Computed values

Formula	Case	Method	Remark	Defect formation energy at the lowest-energy site (q = -1, OH beside two trapped electrons) [eV]
interstitial H in amorphous InGaZnO4 of low density (5.53 g/cm³)	168-atom sample no. 6, Fermi level at the conduction band minimum, against ½H2	DD-PBE0	a learned potential made the glass; not checked against measurements; includes a lasting rearrangement of the glass	-0.63